compound & space group & case & functional & remark & result & measured \\
\hline
In5NP2As2 & R3m & -1.6% equibiaxial strain in (0001) & r²SCAN & - & energy relative to the unstrained cell 5.514 meV/atom; mean in-plane stress, positive in tension -2.287 GPa & - \\
Al5PAsSb3 & Imm2 & - & r2SCAN+D3(BJ) & - & mean electron effective mass 0.40 electron masses & - \\
B2 YIn & Pm-3m & - & r²SCAN & - & density 6.384 g/cm³; mean distance to the nearest neighbour 3.253 Å; lattice constant a 3.756 Å; mean distance from the In site to its 8 nearest neighbours 3.253 Å & a = 3.806 Å (CsCl type, 298 K) \\
Nb2MoPt & Fm-3m & - & r²SCAN & - & volume 16.7 Å³ per atom & - \\
RbK2ReO4 & I-4 & under 10 GPa pressure & PBEsol & without LO-TO splitting & highest zone-center phonon frequency 895 cm⁻¹ & - \\
ZrTa & P4/nmm & - & HSE03 & - & volume 20.6 Å³ per atom & - \\
ScPt2Ga & I4/mmm & - & r²SCAN & - & volume 15.8 Å³ per atom & - \\
Hf2ZrRh6Ga3 & Immm & - & r²SCAN & - & mean distance from Zr to its 12 nearest neighbours 2.819 Å & - \\